According to r²SCAN, the (110) surface of HfZr4TiSi4 (space group P4/m) (ending in half a plane of Si over Zr2Si2) has a workfunction of 4.53 eV. According to r²SCAN, Cu2Bi2O2TeS(100) surface (space group P4mm, no. 99) (BiCuOS termination above BiCuOTe) has a workfunction of 3.94 eV. At the r²SCAN level, the (11-20) surface of YPdIn (space group P-62m) (ending in 2 Y over In) shows a workfunction of 3.47 eV. At the r²SCAN level, InPd2Ca5(110) surface (space group I4/mcm, no. 140) (Ca4Pd2 termination above Pd) shows a workfunction of 2.96 eV. According to r²SCAN, Ag2LaF6(010) surface (space group C2/m, no. 12) (Ag2LaF6 termination above Ag2LaF6) has a workfunction of 6.05 eV. At the r²SCAN level, RuSbTe(001) surface (space group P21, no. 4) (Te termination above Sb) shows a workfunction of 4.56 eV. According to r2SCAN+rVV10, Zr3Te4(40-1) surface (space group C2/m, no. 12) (Te termination above Te, Zr and Zr) has a workfunction of 4.65 eV. At the r²SCAN level, Ti3SiN4(111) surface (space group Pm-3m, no. 221) (N (out of 4 N) termination above Ti3Si) shows a workfunction of 4.61 eV. At the r²SCAN level, rock-salt PrO(111) surface (Pr termination above O) shows a workfunction of 3.84 eV. At the r²SCAN level, Ga2Au3Ag2(31-1) surface (space group C2/m, no. 12) (AuGa termination above Ag) shows a workfunction of 4.58 eV. According to r²SCAN, NbPSe(001) surface (space group Immm, no. 71) (Se termination above Nb) has a workfunction of 5.16 eV. At the r²SCAN level, the (101) surface of Tm3Fe4Ge4 (space group Immm) (ending in Tm over Tm and Ge) shows a workfunction of 2.90 eV.